DFT results

When an O atom (bonded to 1 Ga and 2 Zn; 3.13 Å from the defect) at interstitial H (charge -1; as a hydroxyl; nearest metals Ga at 2.3 Å, Zn at 2.4 Å, Zn at 2.6 Å, Zn at 2.7 Å and Zn at 2.9 Å) in a-GaZnO (Ga:Zn = 1:1) is calculated with HSE06 on r2SCAN geometries (remark: such values missed their lab check; a learned potential made the glass; metals trap two of the electrons), the C_Q(¹⁷O) is 5.60 MHz. When an O atom (bonded to 3 Ga; to 1 In and 2 Ga without the defect; 3.70 Å from the defect) at an O vacancy with one H 3.4 Å away (charge -1; as H on metal; the missing O was bonded to 3 In and 1 Ga; the metals nearest to the vacant site are Ga at 1.5 Å, Zn at 1.9 Å, Ga at 2.2 Å, Zn at 3.2 Å and Ga at 3.3 Å) in amorphous InGaZnO4 is calculated with LAK on r2SCAN geometries (remark: such values missed their lab check; a learned potential made the glass; metals trap two of the electrons, and in HSE06 such forms are almost never as stable as charge +1), the C_Q(¹⁷O) is 4.30 MHz. We ran LAK on r2SCAN geometries on an O atom (bonded to 3 In and 1 Zn; 3.37 Å from the defect) at an O vacancy (charge 0; the missing O was bonded to 2 In and 2 Zn; nearest metals In at 1.6 Å, Zn at 1.9 Å, In at 2.2 Å, Zn at 2.7 Å and In at 3.8 Å) in a-InZnO (In:Zn = 5:1) (remark: such values missed their lab check; a learned potential made the glass; it may ionize in a larger cell; the sign means little, as η is near 1) and found that its C_Q(¹⁷O) is 2.72 MHz. When an O atom (bonded to 3 In; 2.77 Å from the defect) at interstitial H (charge +1; as a hydroxyl; nearest metals In at 2.3 Å, In at 2.6 Å, In at 2.7 Å, In at 2.9 Å and In at 3.3 Å) in a-In–Ga–Zn–O with cation ratio In:Ga:Zn = 3:1:1 is calculated with LAK on r2SCAN geometries (remark: such values missed their lab check; a learned potential made the glass; includes a lasting rearrangement of the glass), the C_Q(¹⁷O) is 5.07 MHz. We ran r2SCAN with semicore states on an O atom (bonded to 4 Zn at 1.92 to 2.00 Å) (the lower in coupling of 2 such) in amorphous Ga-Zn oxide (Ga:Zn = 1:5) (defect-free, quenched sample 7) (remark: such values missed their lab check; a learned potential made the glass; the sign means little, as η is near 1) and found that its C_Q(¹⁷O) is 2.11 MHz. We ran HSE06 on r2SCAN geometries on an O atom (bonded to 2 Ga and 1 Zn; 4.00 Å from the defect) at an O vacancy (charge 0; the missing O was bonded to 2 Ga and 1 Zn; nearest metals Zn at 1.5 Å, Ga at 1.9 Å, Ga at 2.4 Å, Ga at 2.9 Å and Zn at 3.2 Å) in amorphous Ga-Zn oxide (Ga:Zn = 1:2) (remark: such values missed their lab check; a learned potential made the glass; includes a lasting rearrangement of the glass) and found that its C_Q(¹⁷O) is 5.30 MHz. When an O atom (neighbours Ga at 1.81 Å (which has 4 O), Zn at 1.94 Å (3 O), In at 2.09 Å (5 O); 2.86 Å from the defect) at an O vacancy (charge 0; the missing O was bonded to 1 Ga and 3 Zn; nearest metals Zn at 1.6 Å, Ga at 1.7 Å, Zn at 2.3 Å, Zn at 2.5 Å and In at 3.2 Å) in a-In–Ga–Zn–O with cation ratio In:Ga:Zn = 3:2:1 is calculated with HSE06 on r2SCAN geometries (remark: such values missed their lab check; a learned potential made the glass), the C_Q(¹⁷O) is 5.03 MHz and the η (EFG) is 0.31. When an O atom (bonded to 3 Ga; 3.06 Å from the defect) at an O vacancy (charge +2; the missing O was bonded to 4 Ga; nearest metals Ga at 2.2 Å, Ga at 2.3 Å, Ga at 3.1 Å, Ga at 3.1 Å and Ga at 3.1 Å) in a-InGaO (In:Ga = 1:5) is calculated with HSE06 on r2SCAN geometries (remark: such values missed their lab check; a learned potential made the glass; includes a lasting rearrangement of the glass), the C_Q(¹⁷O) is 4.46 MHz.